Computed values

digallium pentatelluride (Ga2Te5) [I4/m, tetragonal], chromium-for-gallium substitution, 1 in 8
functional: r²SCAN
lattice constant a: 8.112 Å
lattice constant c: 6.995 Å
mean distance from the doped site to its 4 nearest neighbours: 2.670 Å
change in volume per atom: 0.131 %

Zr2Rh2In [P4/mbm, tetragonal]
functional: r²SCAN
lattice constant a: 7.514 Å
lattice constant c: 3.309 Å
density: 8.943 g/cm³
mean distance to the nearest neighbour: 2.750 Å
shortest distance between two atoms: 2.703 Å

TiMoCu [P4/nmm, tetragonal], tantalum-for-titanium substitution, 1 in 8
functional: r²SCAN
lattice constant a: 3.144 Å
lattice constant c: 8.839 Å
mean distance from the doped site to its 9 nearest neighbours: 2.701 Å
change in volume per atom: 0.628 %

KLaTi2O6 [Amm2, orthorhombic]
functional: GGA-PBEsol
lattice constant a: 7.798 Å
lattice constant b: 5.494 Å
lattice constant c: 5.495 Å

Rb5CuSb2 [R-3m, rhombohedral], potassium-for-rubidium substitution (next to 8 Rb and 6 Sb), 1 in 20
functional: GGA-PBEsol
lattice constant a: 6.121 Å
lattice constant c: 28.52 Å
mean distance from the doped site to its 14 nearest neighbours: 3.987 Å
change in volume per atom: -0.300 %

SrRh2SiGe [I4mm]
functional: r²SCAN
lattice constant a: 4.151 Å
lattice constant c: 10.75 Å

MoRu5Co [P3m1, trigonal], copper-for-ruthenium substitution (site 4 of 10), 3.33% Cu
functional: GGA-PBEsol
lattice constant a: 2.683 Å
lattice constant c: 29.60 Å
mean distance from the doped site to its 12 nearest neighbours: 2.659 Å
change in volume per atom: -0.295 %

Sc5As3 [P63/mcm, hexagonal]
functional: r²SCAN
lattice constant a: 7.931 Å
lattice constant c: 5.687 Å

NiCO5 [P1, triclinic]
functional: r2SCAN+rVV10
remark: doubtful: a missing or small moment may come from starting with too little spin, or none
lattice constant a: 3.092 Å
lattice constant b: 4.427 Å
lattice constant c: 5.663 Å

ordered GaP0.25As0.75 [P-4m2, tetragonal]
functional: r²SCAN
lattice constant a: 3.971 Å
lattice constant c: 11.21 Å

ErTl [Pm-3m, cubic]
functional: GGA-PBEsol
lattice constant a: 3.762 Å
density: 11.59 g/cm³
mean distance to the nearest neighbour: 3.258 Å
shortest distance between two atoms: 3.258 Å
experimental value: a = 3.704 Å (CsCl type)

diplatinum silicide (Pt2Si) [I4/mmm, tetragonal], manganese-for-silicon substitution, 1 in 8
functional: r²SCAN
remark: doubtful: the cell's symmetry or starting geometry may have kept it from a lower structure
lattice constant a: 4.040 Å
lattice constant c: 5.713 Å
change in volume per atom: 0.592 %

Y6ZnTe2 [P-62m], S substituting for Te, 1 in 6
functional: r²SCAN
lattice constant a: 8.334 Å
lattice constant c: 4.065 Å
mean distance from the doped site to its 9 nearest neighbours: 3.141 Å
change in volume per atom: -1.903 %

niobium ditelluride (NbTe2), 2D sheet
functional: r²SCAN
lattice constant a: 3.713 Å
mean distance to the nearest neighbour: 2.811 Å
height between the outermost atoms: 3.636 Å
mean distance from Nb to its 6 nearest neighbours: 2.811 Å

Ca2AgIn8 [P4/mmm, tetragonal]
functional: r²SCAN
lattice constant a: 4.808 Å
lattice constant c: 12.02 Å

ScCoSn4 [Fmmm, orthorhombic]
functional: r²SCAN
remark: doubtful: the k-mesh, or the interpolation on it, may be too coarse
lattice constant a: 9.010 Å
lattice constant b: 9.060 Å

La5Ag3 [P4/mmm, tetragonal], strontium-for-lanthanum substitution (next to 8 Ag and 6 La), 1 in 20
functional: r²SCAN
lattice constant a: 3.848 Å
lattice constant c: 16.21 Å
mean distance from the doped site to its 14 nearest neighbours: 3.592 Å
change in volume per atom: 0.291 %

SrIrZn2 [P63/mmc, hexagonal]
functional: r²SCAN
lattice constant a: 4.305 Å
lattice constant c: 10.73 Å
density: 7.916 g/cm³
mean distance to the nearest neighbour: 2.697 Å
shortest distance between two atoms: 2.535 Å

HfRu2Ge [Fm-3m, cubic], lead-for-germanium substitution, 1 in 8
functional: r²SCAN
lattice constant a: 6.251 Å
mean distance from the doped site to its 8 nearest neighbours: 2.770 Å
change in volume per atom: 1.742 %

Sc4Rh2PtGa [R-3m, rhombohedral], tin-for-gallium substitution, 1 in 4
functional: r²SCAN
lattice constant a: 4.627 Å
lattice constant c: 22.82 Å
mean distance from the doped site to its 8 nearest neighbours: 2.926 Å
change in volume per atom: 1.310 %

La6BiSe5 [C2/m, monoclinic], chlorine-for-selenium substitution (site 1 of 3), 1 in 15
functional: r²SCAN
lattice constant a: 7.569 Å
lattice constant b: 13.17 Å
lattice constant c: 7.597 Å
mean distance from the doped site to its 6 nearest neighbours: 3.099 Å
change in volume per atom: -0.481 %

L10 CoPt [P4/mmm], Mg substituting for Pt, 1 in 16
functional: r²SCAN
lattice constant a: 2.673 Å
lattice constant c: 3.747 Å
mean distance from the doped site to its 12 nearest neighbours: 2.691 Å
change in volume per atom: 0.295 %

CsFeMo2O8 [P-3, trigonal]
functional: r²SCAN
remark: not the ground state
lattice constant a: 5.563 Å
lattice constant c: 8.205 Å

Zr5CoPb3 [P63/mcm, hexagonal]
functional: GGA-PBEsol
lattice constant a: 8.702 Å
lattice constant c: 5.801 Å